β-Ga2O3 (C2/m), N on O's site, charge +1, at a 3-fold site of O, Cs symmetry by PBEsol at r²SCAN's lattice => bond length N-O (at the defect) 1.530 Å
the aqueous oxidation of the Ge-Ge bond of Ge(GeH3)3-GeH3 (a cluster model of germanium) by H2O2 with HF, 3 further explicit waters, etchant at 1 mol/L, its parts already together, one-step oxidation by PBE0-D3(BJ)/SMD//B3LYP-D4 (remark: this method missed its lab check; the change with temperature is unreliable; B3LYP-D4 and ωB97M-V disagree, so the saddle may be misplaced; ωB97M-V's barriers for Ge and SiGe are far above those from measured etch rates) => log10 of the Eyring rate per bond in s⁻¹ (80 °C, 1 mol/L of preassociated etchant) -9.6
splitting of Zn(OH)(H2O)2-OIn(OH)2(H2O) at the Zn-O linkage by aqueous HCl etchant (cluster model for IGZO, ITO and other In, Ga, Zn or Sn oxides), explicit solvation by 3 extra waters, 1 molar etchant in preassociated form, bond from metal to entering group formed first by ωB97M-V/C-PCM//B3LYP-D4 (remark: this method missed its lab check; the metal has fewer neighbors than in many solids, so may react far more easily than its film; the metal may hold too few waters; ωB97M-V's barriers on metals are below measured ones; forms with a further bridge, which can be much lower, were left out) => Gibbs energy barrier at 25 °C (largest rise from the reactants or any minimum reached first) 40.1 kJ/mol, log10 of the Eyring rate per bond in s⁻¹ (25 °C, 1 mol/L of preassociated etchant) 5.8
short-circuited TiN(111)/Hf0.5Zr0.5O2(001)/TiN(111) capacitor with a polar Pca2_1 film and N-terminated electrodes, 4 cation planes thick, ordered alloy, rock-salt TiN strained to fit the film, abrupt single-domain model, polarization counted from cubic fluorite, polarity named as it started, at the interface that the polarization points toward by r²SCAN+rVV10 (remark: not checked against measurements; the film didn't stay uniform, so its phase and any polarization are only the starting ones; an electrode reconstructed; the film reconstructed here) => areal density of contacts from the film's Hf to the electrode's Ti 11.4 per nm², shortest length of contacts from the film's Hf to the electrode's Ti 3.20 Å, mean length of contacts from the film's Hf to the electrode's Ti 3.52 Å